Computed values

Task: estimate the r2SCAN+SOC result for La$_4$Zn$_3$ (#148).
Answer: D(E) averaged from about 0.4 eV below to about 0.4 eV above E$_F$ 1.065 states/eV per atom

Task: estimate the mBEEF result for CrAu$_3$ (#139).
Answer: D(E) averaged from about 0.4 eV below to about 0.4 eV above E$_F$ 0.267 states/eV per atom and maximum atom-resolved spin moment 3.876 μ_B

Q: What does r²SCAN give for Hf6ZnAl5 (Cmmm)?
A: The D(E) averaged from about 0.4 eV below to about 0.4 eV above E$_F$ is 0.683 states/eV per atom.

Task: estimate the mBEEF result for Pd$_5$As (#12).
Answer: D(E) averaged from about 0.4 eV below to about 0.4 eV above E$_F$ 0.617 states/eV per atom